| formula | space group | system | functional | remark | result |
|---|---|---|---|---|---|
| Sr2Pt2Pd2P3 | I-4m2 | - | r2SCAN meta-GGA | - | lattice constant a 4.212 Å; lattice constant c 19.20 Å; density 8.495 g/cm³; mean distance to the nearest neighbour 2.565 Å; shortest distance between two atoms 2.354 Å |
| TiS2 | I4_1/amd | Ga_Ti center, 1 in 8 | r2SCAN meta-GGA | - | substitution energy 3.8 eV |
| Ag2CdGeS4 | Pmn2_1 | Cl_S center (site 1 of 3), 1 in 16 | HSE06 hybrid DFT | - | theoretical gap between filled and empty levels 0.000 eV |
| 2H-TaS2 | P6_3/mmc | Hf_Ta center, 1 in 8 | r2SCAN+D3(BJ) | - | substitution energy -0.8 eV |
| Sc3NiZn2 | P4/mmm | (110) surface, 4.6 Å film | DFT-LDA | - | density of states within about 0.2 eV of the Fermi level 1.344 states/eV per atom |
| Sr2LaRh | R3m | (11-20) surface, 4.1 Å film | r2SCAN+SOC | doubtful: the cells may differ in a second way, such as a distortion that only some of them made, so their differences needn't come from the stated change | work function 2.4 eV |
| ZrTi6VN4 | Amm2 | Va_Ti^× center (site 2 of 3), 24-atom cell | r2SCAN meta-GGA | - | mean outward shift of the defect site's first shell of neighbours 0.032 Å; largest shift of a host atom 0.135 Å |
| BaPdSi | P2_13 | - | r2SCAN meta-GGA | - | density of states within about 0.4 eV of the Fermi level 0.310 states/eV per atom |